Q: What does HISS give for a near-interfacial H_i defect in the a-Al2O3/single-layer MoS2 heterostructure (0.1 Å into the monolayer MoS2 from interface 2, bonded to 1 O at charge +1, bonded to 1 Al at charge -1) (remark: one site in one model; one charge is only metastable; includes a wider rearrangement of the stack; its depth differs with its charge; the same calculation in HSE06 missed its lab check)?
A: The thermodynamic charge transition level ε(+1/-1) relative to the valence band maximum of monolayer MoS2 is 3.83 eV.

Q: What does HISS give for an O vacancy near the interface of amorphous SiO2 on monolayer MoS2 (3.2 Å into the amorphous SiO2 from interface 2, at a site bonded to 2 Si) (remark: one site in one model; one charge is only metastable; the same calculation in HSE06 missed its lab check)?
A: The thermodynamic charge transition level ε(+1/0) relative to the valence band maximum of monolayer MoS2 is -0.96 eV.

Q: What does HISS give for Hf_Mo near the a-HfO2/monolayer MoS2 interface (3.0 Å into the monolayer MoS2 from interface 2, at a site bonded to 6 S) (remark: one site in one model)?
A: The thermodynamic charge transition level ε(-1/-2) relative to the valence band maximum of monolayer MoS2 is 1.21 eV.